Computed values

Within r2SCAN+rVV10, In2O (space group P63mc) (no spin) is found to have a crystal density of 7.02 g/cm³, an atomisation energy per atom of 3.48 eV/atom and a density of states at the Fermi level of 0.126 per eV per atom. As measured, In2O (phase not stated) has a density of 6.99 g/cm³.
Sc$_{6}$HfB$_{8}$N$_{2}$Cl (space group R3m) was studied in r2SCAN, where its crystal density equals 4.96 g/cm³, its formation energy ΔE$_{cp}$ relative to the most competing phases equals 40 meV/atom, its atomisation energy per atom equals 6.33 eV/atom and its density of states at the Fermi level equals 0.29 per eV per atom.